Calculated properties

compound	system	theory	remark	oxygen-17 quadrupolar coupling C_Q [MHz]	EFG tensor asymmetry
amorphous InGaZnO4	O atom (bonded to 1 In, 1 Ga and 1 Zn; 2.95 Å from the defect) at an O vacancy holding one H (charge +1; as H on metal; the missing O was bonded to 3 In; nearest metals In at 2.0 Å, In at 2.1 Å, In at 2.3 Å, Zn at 3.1 Å and In at 3.1 Å)	r2SCAN meta-GGA	such values missed their lab check; a learned potential made the glass	4.48	0.19